DFT results

r2SCAN+rVV10 run on AlN(10-10), with one NH2 on each top Al and one H on each top N, band of the Al-N stretch of NH2 bonded to Al and Hf (one mode per cell) at the reacting site after the step N-H* + HfCl4 → N-HfCl3* + HCl, 0.9 nm² cell (remark: noisy force constants; the product may have lower forms; less sure, as it couples to atoms that were held) finished: participation of the named motion in the band = 48 %
transition-state theory on r2SCAN+rVV10 run on non-crystalline Si2N2O, one Ne atom (remark: not checked against measurements; a learned potential made the glass; uncertain by an order of magnitude or more; a real film may be far more permeable) finished: 5-cell median of log₁₀ permeability at 25 °C in the dilute limit, with permeability in mol·m/(m²·s·Pa) = -43.8, 5-cell median of log₁₀ permeability at 200 °C in the dilute limit, with permeability in mol·m/(m²·s·Pa) = -32.9, 5-cell median of log₁₀ permeability at 400 °C in the dilute limit, with permeability in mol·m/(m²·s·Pa) = -27.3, 5-cell median of log₁₀ permeability at 900 °C in the dilute limit, with permeability in mol·m/(m²·s·Pa) = -21.7
r2SCAN + Boltzmann transport with a constant mean free path run on orthorhombic LaNiSn2 in Cmcm, No. 63, r²SCAN geometry, a < c < b setting (remark: this method missed its lab check) finished: weak-field ordinary Hall coefficient at 295 K with the magnetic field along the a axis = 6.96 ×10⁻¹⁰ m³/C, ordinary Hall coefficient for B ∥ b and ωcτ ≪ 1 at 295 K (RH < 0 for electrons) = 2.60 ×10⁻¹⁰ m³/C, 295 K low-field ordinary Hall coefficient (B along c, electrons negative, holes positive) = 0.321 ×10⁻¹⁰ m³/C, direction-averaged initial slope dρ_H/dB of the ordinary Hall resistivity at 295 K (negative if electron-like) = 3.29 ×10⁻¹⁰ m³/C
r2SCAN+rVV10 run on O2 on F-functionalized α-cristobalite SiO2(101) (4.9 F per nm²), non-dissociative adsorption, θ = 0.61 nm⁻² finished: Bader charge on the adsorbate (net, positive for electron loss) = 0.00 e, vacuum level shift ΔE_vac due to adsorption = -0.03 eV, unsigned net spin moment of the adsorbate by Hirshfeld population analysis = 1.98 Bohr magnetons